Calculations on the cobalt palladium phosphide CoPdP (P4/nmm) with DFT-PBEsol yield an out-of-plane (c-axis) ρλ product of 34.50 10⁻¹⁶ Ω m².
Calculations on CaCo2P2 (I4/mmm) with BEEF-vdW (remark: without LO-TO splitting) yield a top zone-centre optical mode of 354 cm-1.
Calculations on the hafnium tin platinum selenide Hf2SnPtSe8 (P2/m) with vdW-DF-cx yield an electronic density of states near the Fermi level (within about 0.4 eV) of 0.273 states/eV per atom.
With optB88-vdW, we obtain for RhCu2Ag2 (C2/m) a formation energy of 0.17 eV atom⁻¹.
With r²SCAN+D3(BJ)-ATM+SOC, we obtain for SbSO (I4/mmm) (+2% strain along the [110] axis, no transverse cell relaxation) an electronic density of states near the Fermi level (within about 0.2 eV) of 0.078 states/eV per atom, a strain energy per atom of 4.468 meV per atom and a uniaxial stress σ (positive in tension) of 4.079 GPa.
Calculations on anhydrous copper nitroprusside (FeCuC5N6O) with DFT-r2SCAN yield a lowest q = 0 optical phonon frequency ν_opt (minus sign if imaginary) of 10.38 cm-1.
With DFT-PBEsol, we obtain for the yttrium silicide YSi (P21/m) (remark: doubtful: it relaxed to a cell whose proportions differ from the given one's by over 8%) an average volume per atom of 21.1 Å³/atom.
With GLLB-SC, we obtain for In2CdF4 (I4/mmm) a computed lowest direct bandgap of 2.098 eV.
Calculations on the zirconium sulfide ZrS2 (R-3m) ((0001) in-plane biaxial strain of -0.5%) with HSE06+D3(BJ) yield a computed lowest direct bandgap of 2.211 eV, a strain energy per atom of 0.601 meV per atom and a mean in-plane normal stress in the tension-positive convention of -0.903 GPa.
Calculations on ZrPdSn intermetallic (P63mc) with DFT-PBEsol yield an electronic density of states near the Fermi level (within about 0.2 eV) of 0.283 states/eV per atom, a GH of 58.95 GPa, an E_VRH of 152.8 GPa, an elastic modulus C11 of 232.3 GPa, an elastic modulus C12 of 120.7 GPa and an elastic modulus C13 of 78.62 GPa.
With DFT-PBEsol, we obtain for ZrFe3Co2 intermetallic (Imm2) (remark: doubtful: the cell and its end members may not have kept one structure) a ΔH_mix relative to ZrCo5 (F-43m) and ZrFe5 (F-43m) of -19.81 meV per atom.
With SCAN, we obtain for YAsO3 (R3m) an average volume per atom of 17.3 Å³/atom.
With DFT-PBEsol, we obtain for SrCaPBr (R3m) a bulk modulus of 35 GPa.
With DFT-PBEsol, we obtain for LaAgNiZn intermetallic (R3m) a Debye temperature from elastic wave velocities of 230.6 K.
Calculations on Fr2MoAgI6 (Fm-3m) with B1WC yield a computed band gap Eg of 1.48 eV.
With DFT (LDA), we obtain for the scandium indium sulfide Sc2In2S (R-3m) an average volume per atom of 21.1 Å³/atom.
With DFT-HSE06, we obtain for the cerium nickel germanide CeNiGe3 (Fmm2) (remark: doubtful) an average volume per atom of 18.4 Å³/atom.
Calculations on the tungsten germanide WGe2 (I4/mmm) (-0.5% [110] uniaxial strain) with DFT-r2SCAN yield a mean transverse strain ε_trans of 0.073 %.
With DFT-PBEsol, we obtain for the indium bismuth tantalum oxide InBiTa2O8 (P-1) ((001) in-plane biaxial strain of -0.8%) (remark: without LO-TO splitting) a top zone-centre optical mode of 855 cm-1.
With DFT-PBEsol, we obtain for TiRh2 intermetallic (P63/mmc) a ρph(300 K) in the ab plane of 41.30 uOhm cm, a phonon-limited resistivity along the c axis at 300 K of 15.72 uOhm cm, an electron-phonon coupling constant λ of 0.358 and a 300 K electron mean free path of 5.717 nm.
With MN15-L, we obtain for Ca4SeTe3 (Cmmm) (remark: doubtful) an average electron effective mass of 0.36 mₑ.
With DFT-PBEsol, we obtain for Cd2SeTe (P3m1) a lowest q = 0 optical phonon frequency ν_opt (minus sign if imaginary) of 19.01 cm-1.
With DFT-r2SCAN, we obtain for HfZr3Ag8 intermetallic (Immm) a density ρ of 9.718 g/cm3, an average nearest-neighbour interatomic distance of 2.876 Å, a cell parameter a of 4.994 Å, a unit cell dimension b of 9.005 Å, a lattice parameter c of 9.993 Å and a mean distance d_avg of the 10 nearest atoms from the Ag site of 2.927 Å.
Calculations on the cadmium mercury selenide Cd2HgSe3 (Cc) ((001) in-plane biaxial strain of -0.75%) with MACE-MPA-0 (machine-learned potential) yield an average volume per atom of 30.3 Å³/atom.